DFT results

Q: What does MACE-MPA-0 (machine-learned potential) give for Ga2Al3P4As (Imm2)?
A: The enthalpy of formation is -0.52 eV per atom.

Q: What does DFT-r2SCAN give for ZnPbSSe (Pmm2, no. 25)?
A: The enthalpy of formation is -0.58 eV per atom.

Task: estimate the DFT-PBE result for ZrPbO3 (Pnma, no. 62) (remark: doubtful: it includes the strain energy of another functional's geometry).
Answer: enthalpy of formation -2.47 eV per atom

Q: What does DFT-PBEsol give for SnZrBa2O6 (P4/mmm, no. 123)?
A: The enthalpy of formation is -2.90 eV per atom.